Computed values

Calculations on anion fragmentation (V(SH)3⁻ → V(SH)2 + SH⁻, gas phase) with ωB97M-V//ωB97X-D3(BJ) (remark: not checked against measurements) yield a dissociation energy D_0 of 3.06 eV.
With rev-vdW-DF2//r²SCAN+rVV10, we obtain for the etch step (*O)2SiF2 + NH3(g) → (*O)SiF2(NH2) + *OH (NH3 breaking the Si-O back bond; once the site has reacted with 1 HF) on α-cristobalite SiO2(101) slab terminated by 4.9 single Si–OH groups per nm² of surface (1.63 nm² cell) (remark: not checked against measurements) a pre-reaction adsorption energy (negative = favorable) of -0.69 eV, a product energy minus the sum of the isolated reactant energies of 0.25 eV and an energy change on forming the product from the separated reactants at the most favourable site identified of 0.08 eV.
Calculations on a free-standing (010) slab of antipolar orthorhombic (Pbca) HfO2 with 6 cation layers (indexed on a 10.0 × 5.2 × 5.0 Å cell, at +1.5% biaxial strain, bare) with r²SCAN+rVV10 (remark: not checked against measurements) yield a bond length averaged over cation layer 1 as counted from each of the two surfaces of 2.039 angstrom, a bond length averaged over cation layer 2 as counted from each of the two surfaces of 2.123 angstrom and a bond length averaged over cation layer 3 as counted from each of the two surfaces of 2.138 angstrom.
With rev-vdW-DF2, we obtain for scission of surface-bound CCCCC into surface-bound CCC and C2 on Mo(321) (remark: not checked against measurements) a surface reaction energy ΔE, each adsorbate in its own cell of -0.55 eV.
Calculations on zinc-blende-type GaN alloyed with Ca and Ti at cation fractions of 16.7% and 16.7%, respectively (stress-free, one quasi-random Ga32Ca8Ti8N48 cell) with LDA (remark: not checked against measurements) yield an E − Ewz of 39.7 meV per formula unit.
Calculations on an ordered monolayer of the thiol C18H38S (R-SH → RS* + ½ H2, R = octadecyl) on bare Ir(111) substrate (3.93 molecules per nm², 1 per cell) with rev-vdW-DF2 (remark: this kind of calculation missed its lab check; such changes were mostly too negative) yield a ΔWF upon coating of -2.00 eV.
With r²SCAN, we obtain for a-In-Ga-Zn-O (In:Ga:Zn = 2:1:1) containing an F_i defect (at a site where it rests at charge -1 as a fluoride ion, with F bonded to In at 2.14 Å, In at 2.22 Å, Fermi level at the conduction band minimum, against ½F2) (remark: a learned potential made the glass; not checked against measurements; one site in one model) a formation energy in charge state -1 of -3.33 eV.
Calculations on an O atom (bonded to 1 In, 1 Ga and 1 Zn; 3.97 Å from the defect) at interstitial H (charge -1; as a hydroxyl; nearest metals Ga at 2.3 Å, Zn at 2.5 Å, Ga at 2.7 Å, Ga at 2.8 Å and Zn at 3.0 Å) in amorphous InGaZnO4 of low density (4.75 g/cm³) with HSE06 on r²SCAN geometries (remark: such values missed their lab check; a learned potential made the glass; it may ionize in a larger cell; metals trap two of the electrons, and in HSE06 such forms are almost never as stable as charge +1; includes a lasting rearrangement of the glass) yield a ¹⁷O quadrupolar coupling constant C_Q of 5.18 MHz.